DFT results

α-cristobalite SiO2(101) surface with 2.4 OSi(CH3)3 and 2.4 OH groups per nm², surface C atom (bonded to 3 H, and to S of the adsorbate; 1.0 Å below the adsorbate-free surface's top heavy atom) beside reacted SF4 (split into CH3F3S (with CH3 from the slab, with no bond to the surface) and F (on Si)), coverage 0.61 per nm²
functional: PBEsol ΔSCF on r2SCAN+rVV10 geometries
remark: its lab check passed, but had no case like this; one of several forms of this termination; other products may be lower
core-level C 1s binding energy (from the vacuum level of the adsorbate-free surface, calibrated to one measured line): 290.35 eV

orthorhombic Cu3Al (#59), unsupported 0.63-nm-thick nanosheet with (100) faces, made, with the a axis shorter than b, 3 atomic layers
functional: RPBE on rescaled r2SCAN geometries
density of states at the Fermi level: 0.405 states/(eV atom)

polar o-phase (Pca21) HfO2 (111) film with 5 layers of metal ions and vacuum on both sides, polar axis c, with 1 × (O replaced by N on the positive face and H⁺ added on the negative face) per 45 Å² cell
functional: LDA on r2SCAN+rVV10 geometries
remark: not checked against measurements
energy change from the bare film (per pair of charges put on the faces, taking up NH3 and giving off H2O, negative if favorable): 0.252 eV

surface reaction CH2CC_ads → CH2_ads + C2_ads on Ni2Al3(10-11), Al termination
functional: RPBE//rev-vdW-DF2
activation barrier from the adsorbed reactant: 1.27 eV

monoclinic ZrO2, N(O)–Si(Zr), in its lowest form at each charge
functional: DFT-HSE06
remark: the supercell may bias an open shell's anisotropy; its two charges lie on unlike sites or axes; not checked against measurements
transition level above the valence band top at a hydrostatic volume change of +1.5% (+2/-1): 2.295 eV
transition level above the valence band top at -2% biaxial strain in the (001) plane (+2/-1): 2.322 eV
transition level above the valence band top at -1% strain under uniaxial stress along [100] (+2/-1): 2.306 eV

the reactant complex of the gas-phase protolysis MoOCl3 + CH3CH(CH3)OH → MoO(CH3CH(CH3)O)Cl2 + HCl, doublet
functional: ωB97X-D3(BJ)
H-Cl distance (bond that the reaction forms): 2.48 Å
H-Cl Mayer bond order (bond that the reaction forms): 0.03

2H-WSe2 (P63/mmc), Re on W's site next to a vacancy of Se, 2H polytype, at the measured lattice, charge -1
functional: DFT-r2SCAN
Bader charge of Se (mean over 2 atoms 2.5 Å from the defect's centre): -0.49 e
Bader charge of W (mean over 2 atoms 2.5 Å from the defect's centre): 0.95 e
Bader charge of Se (one atom 2.7 Å from the defect's centre): -0.50 e
Bader charge of Se (mean over 2 atoms 3.4 Å from the defect's centre): -0.60 e
Bader charge of W (mean over 2 atoms 3.5 Å from the defect's centre): 1.11 e
Bader charge of Se (mean over 2 atoms 3.5 Å from the defect's centre): -0.47 e

cubic BAs (#216), v(B)–H(i), charge 0, C3v symmetry, local vibrational mode: the highest of 2, mainly a stretch of As-H
functional: DFT-r2SCAN
share of the mode's kinetic energy (on the defect's H): 0.99
angle of the motion from a ⟨111⟩ direction (for the defect's H): 0 degrees